Simulation summary

Task: estimate the PBEsol result for Ti segregated at the Σ3 (112)[1-10] symmetric tilt grain boundary in fcc Rh (one solute atom per 0.71 nm²) (remark: the same calculation in r2SCAN missed its lab check).
Answer: minimum segregation energy over all sites, relative to a substitutional site in bulk Rh (negative if bound) -0.09 eV

Q: What does r2SCAN+rVV10 give for Ti at the coincidence interface of Rh(111) with two sheets of graphene (substituting on the most compressed Rh site, one solute atom per 0.81 nm², matched at 13:16 surface cells, rotated by 13.9°, graphene strained by -1.6% and -1.6%) (remark: not checked against measurements; an idealized interface, with no sites tried inside the graphene)?
A: The segregation energy from substitutional solution in bulk rhodium (negative when the solute is bound) is -0.46 eV.